First-principles data

Crystal & Symmetry & Functional & Remark & r²SCAN+U emission energy E$_{em}$ of Mn²⁺ [eV] \\
\hline
SrCa$_{4}$O$_{5}$ & No. 12 & r2SCAN+U, scaled to measurement & - & 2.00 \\
x-dicalcium silicate & - & r2SCAN+U, scaled to measurement & - & 2.03 \\
MgAl2GeN4 & I-42m & r2SCAN+U, scaled to measurement & - & 2.27 \\
calcium cyanamide (CaCN$_{2}$) & No. 166 & r2SCAN+U, scaled to measurement & - & 1.88 \\
α-magnesium sulfate & - & r2SCAN+U, scaled to measurement & - & 1.96 \\
Mg2SeS & P-4m2 & r2SCAN+U, scaled to measurement & - & 2.36 \\
Mg$_{2}$ZnS$_{3}$ & No. 36 & r2SCAN+U, scaled to measurement & - & 2.35 \\
cubic perovskite CsCaF3 & Pm-3m & r2SCAN+U, scaled to measurement & - & 2.20 \\
TlZnF$_{3}$ & No. 221 & r2SCAN+U, scaled to measurement & - & 2.18 \\
double perovskite strontium zinc tungstate & No. 14 & r2SCAN+U, scaled to measurement & relaxed in a mixed state, so perhaps too high & 1.52 \\
brownmillerite-type dicalcium aluminate & - & r2SCAN+U, scaled to measurement & - & 1.91 \\
wurtzite-derived zinc titanium nitride & - & r2SCAN+U, scaled to measurement & relaxed in a mixed state, so perhaps too high & 2.22 \\
CaZrTeO6 & P312 & r2SCAN+U, scaled to measurement & - & 2.41 \\
CaIn$_{2}$F$_{8}$ & No. 12 & r2SCAN+U, scaled to measurement & - & 2.28 \\